Calculated properties

Formula	Space group	Case	Theory	Remark	Result
Ga2SeS	-	neutral Ga vacancy (next to 1 Ga and 3 Se) in a sheet, 36-atom cell, from the pure elements	GGA-PBEsol	-	formation energy 2.27 eV
RuNiSi4	P4/mmm	(101) surface, 9.5 Å film	PET-OMAD-S (machine-learned potential)	-	surface energy 1.30 J/m²
Li4PH	I41/a	(001) surface, 6.0 Å film	MS2	doubtful: it includes the strain energy of another functional's geometry	surface energy 0.73 J/m²
ordered In0.4Al0.6P0.6As0.4	R3m	-	GGA-PBEsol	-	elastic constant C13 39.78 GPa; elastic constant C33 138.0 GPa; elastic constant C44 31.96 GPa; Poisson's ratio (Hill average) 0.283; Vickers hardness (empirical estimate) 5.557 GPa; longitudinal speed of sound in a polycrystal 5.555 km/s